First-principles data

We ran DFT-HSE06 on V₆MnIn intermetallic (Pm3̄, no. 200) and found that its density of states within about 0.4 eV of the Fermi energy is 0.684 states/eV per atom.
We ran DFT-r2SCAN on a vanadium atom occupying a Ti lattice site in Ti₂AlC MAX phase (P6₃/mmc, no. 194) (1 in 16) and found that its density of states within about 0.4 eV of the Fermi energy is 0.372 states/eV per atom.
We ran DFT-r2SCAN on Bi substituting for Sn (site 2 of 4) in SnGe2 (Pmm2) (1 in 8) and found that its density of states within about 0.4 eV of the Fermi energy is 0.191 states/eV per atom.
When a neutral C interstitial in Cr3N2 (R-3c) (40-atom cell) is calculated with DFT-r2SCAN (remark: doubtful: the average over energy may be far from the value at the Fermi level itself, and can even change the other way), the density of states within about 0.4 eV of the Fermi energy is 0.934 states/eV per atom.
We ran DFT-HSE06 on FePt₂Sn₄ intermetallic (P1̄, no. 2) and found that its density of states within about 0.4 eV of the Fermi energy is 0.261 states/eV per atom and its maximum site-projected spin moment is 3.233 μ_B.
We ran DFT-r2SCAN on CaNi₄Au₈ intermetallic (C2/m, no. 12) and found that its density of states within about 0.4 eV of the Fermi energy is 0.729 states/eV per atom.
We ran HSE12s on Ba₅Au₂Ga intermetallic (Fmmm, no. 69) and found that its density of states within about 0.4 eV of the Fermi energy is 0.888 states/eV per atom.
We ran DFT-r2SCAN on a Pb atom occupying a Ge lattice site in hafnium tantalum germanide (Hf₃Ta₂Ge₃) (P6₃/mcm, no. 193) (1 in 12) and found that its density of states within about 0.4 eV of the Fermi energy is 0.496 states/eV per atom.